Calculated properties

| Formula | Symmetry | System | Functional | Remark | Surface formation energy [J m⁻²] |
|---|---|---|---|---|---|
| monoclinic Al8W3 | C2/m, no. 12 | (100) surface, 13.4 Å film | PET-MAD-S 1.6 (machine-learned potential) | - | 2.34 |
| Ti4CrPd3 | P4/mmm | (110) surface, 6.2 Å film | r²SCAN | doubtful | 1.75 |
| rhombohedral Sr2SbBr | R-3m, no. 166 | (11-20) surface, 4.7 Å film | PET-MAD-S 1.6 (machine-learned potential) | - | 0.53 |
| Nb5Ru3 | P4/mmm | (110) surface, 9.0 Å film | GGA-PBEsol | - | 2.36 |
| cubic Bi5Se8 | F-43m, no. 216 | (001) surface, 17.9 Å film | r²SCAN | - | 0.15 |
| orthorhombic Ni2Pt3Co3 | Immm, no. 71 | (010) surface, 9.3 Å film | r²SCAN | doubtful: it includes the strain energy of another functional's geometry | 2.15 |
| tetragonal Ir2BaAs2 | I4/mmm, no. 139 | (100) surface, 6.1 Å film | GGA-PBEsol | - | 1.16 |
| FeCoPt4Ni4 | P4mm | (110) surface, 7.5 Å film | PET-OMat-S (machine-learned potential) | - | 2.14 |
| rhombohedral Ga2Zn2Pt2Mg | R-3m, no. 166 | (11-20) surface, 8.6 Å film | GGA-PBEsol | - | 1.19 |
| monoclinic VHfO4 | P21/c, no. 14 | (010) surface, 7.7 Å film | r²SCAN | - | 0.98 |
| monoclinic Sn3Ag2Se8 | C2/m, no. 12 | (110) surface, 13.0 Å film | GGA-PBEsol | - | 0.13 |
| TiRu2Si | Fm-3m | (110) surface, 14.7 Å film | r2SCAN+SOC | - | 2.69 |